Q: What does HSE06@PBE give for GaBNP in R3m?
A: The theoretical E<sub>g</sub> (direct) is 1.657 eV.

Task: estimate the RPBE result for YSi<sub>2</sub>VO<sub>8</sub> in I-4m2, no. 119.
Answer: theoretical E<sub>g</sub> (direct) 0.754 eV

When Si3N4 (c (cubic), Fd-3m) is measured, the band gap is 4.8 eV.
Task: estimate the HSE06 result for β-Si<sub>3</sub>N<sub>4</sub> (started as P63).
Answer: theoretical E<sub>g</sub> (direct) 5.928 eV

Q: What does LDA give for Si3H in P-3m1 (+2% biaxial strain in the (0001) plane)?
A: The theoretical E<sub>g</sub> (direct) is 1.085 eV.

Q: What does PBE give for La<sub>3</sub>ScAl<sub>2</sub>O<sub>9</sub> in P4/mmm, no. 123?
A: The theoretical E<sub>g</sub> (direct) is 2.973 eV.

Q: What does HSE06 give for GaSc<sub>3</sub>O<sub>6</sub> in R-3, no. 148?
A: The theoretical E<sub>g</sub> (direct) is 6.227 eV.

Task: estimate the B3LYP result for InAlN2O8 in C2.
Answer: theoretical E<sub>g</sub> (direct) 5.489 eV

Task: estimate the PBE0@PBE result for GaAl<sub>2</sub>Sb<sub>2</sub>As in Cm, no. 8.
Answer: theoretical E<sub>g</sub> (direct) 1.542 eV

Experiment gives CaCl2 (Pnnm) a band gap of 10.5 eV (single crystal, XPS and quantum yield).
Task: estimate the PBE result for orthorhombic CaCl2 in Pnnm.
Answer: theoretical E<sub>g</sub> (direct) 5.361 eV

Q: What does PBE0 give for ScBN<sub>2</sub> in P3m1, no. 156?
A: The theoretical E<sub>g</sub> (direct) is 4.034 eV.

Q: What does HSE06 give for ordered SnS<sub>0.5</sub>Te<sub>0.25</sub>Se<sub>0.25</sub> in Pm, no. 6?
A: The theoretical E<sub>g</sub> (direct) is 1.107 eV.

Experiment gives CdO (Fm-3m) a smallest direct gap of 2.22 eV (polycrystal, optical, degenerate n-type, annealed at 800 C, Burstein shifted, photocurrent spectroscopy).
Q: What does HSE06 give for wurtzite CdO?
A: The theoretical E<sub>g</sub> (direct) is 0.719 eV.